crystal  case  method  remark  result
H$_{2}$ on 4H-SiC(0001) terminated by one OH group per surface Si atom  coverage 1.02 per nm², intact  ωB97M-V//r2SCAN+rVV10  not checked against measurements; an idealized termination  electronic adsorption energy ΔE$_{ads}$, exothermic negative -0.06 eV
HfCl4 adsorbed on bare monoclinic HfO2(-111)  coverage 0.76 per nm², intact  RPBE-D3//r2SCAN+rVV10  not checked against measurements; partly dissociated, with a bond stretched by over 18%  electronic adsorption energy ΔE$_{ads}$, exothermic negative -2.49 eV
SiHMe3 adsorbed on Ge(100)-(2×1), with one Cl on each dimer atom  coverage 0.78 per nm², intact  RPBE-D3//r2SCAN+rVV10  not checked against measurements  electronic adsorption energy ΔE$_{ads}$, exothermic negative -0.27 eV
SiMe3F adsorbed on bare Co(0001)  coverage 1.19 per nm², intact  r2SCAN+rVV10  this method missed its lab check; at best metastable, as a reacted form is lower in r2SCAN+rVV10  electronic adsorption energy ΔE$_{ads}$, exothermic negative -0.54 eV
Ru(PhEt)(chd) adsorbed on Ru(0001) precovered with 1.3 PhEt per nm²  1.59 nm² cell, PhEt: ethylbenzene, chd: 1,3-cyclohexadiene  RPBE//rev-vdW-DF2  the same calculation in rev-vdW-DF2 missed its lab check on clean surfaces  adsorbate binding energy (negative = attractive) 1.14 eV; adsorption energy penalty vs. the clean surface (positive = weaker binding) 0.75 eV
HexSH adsorbed on β-Si3N4(0001) with 6.0 NH2 and 6.0 NH per nm²  coverage 0.67 per nm², intact  ωB97M-V//r2SCAN+rVV10  not checked against measurements  electronic adsorption energy ΔE$_{ads}$, exothermic negative -0.69 eV
H$_{2}$S on AlN(10$\bar{1}$0) where each outermost Al holds one OH and each outermost N holds one H  coverage 1.08 per nm², intact  RPBE-D3//r2SCAN+rVV10  not checked against measurements; the surface is metastable, as it has a lower form  electronic adsorption energy ΔE$_{ads}$, exothermic negative -0.36 eV
HF on Cl-terminated Si$_{0.5}$Ge$_{0.5}$(100)-(2×1), with one Cl per dimer atom  coverage 0.82 per nm², intact  RPA@PBEsol//r2SCAN+rVV10  not checked against measurements; one random arrangement of the alloy  electronic adsorption energy ΔE$_{ads}$, exothermic negative -0.21 eV